DFT results

F at the Σ5 (001) twist grain boundary in fcc Ir, 1.35 solute atoms per nm²
functional: DFT-PBEsol
remark: the same calculation in r2SCAN missed its lab check
energy change on moving the solute from its most stable bulk Ir site to the most stable segregation site (negative if bound): -1.52 eV